DD-r2SCAN gives substitutional O on the N site next to substitutional Ge on the Al site in 2H-aluminium nitride (most favourable atomic arrangement for each defect charge) (remark: not checked against measurements) an algebraically smallest eigenvalue of P_ij, the elastic dipole tensor, in the -2 charge state with E_F at the valence-band edge (positive if the crystal expands) of 9.9 eV, an intermediate principal double-force moment of the defect (elastic dipole, positive = expansive), charge -2, Fermi level at the top of the valence band of 18.9 eV and a largest principal value of the elastic dipole tensor in charge state -2 with the Fermi level at the VBM (positive for lattice expansion) of 27.3 eV.